When GeTe (R3m) (polar rhombohedral structure, in compression along [10-10], other stresses relaxed) is calculated with r²SCAN (remark: past the first instability in r2SCAN), the interatomic distance of the most elongated Ge-Te neighbor pair at 24% strain in compression is 3.564 angstrom.